optPBE-vdW run on SiGeC2 (Ama2) (remark: doubtful: the cell and its end members may not have kept one structure) finished: energy of mixing from SiC and GeC in the Ama2 structure = 49.82 meV/atom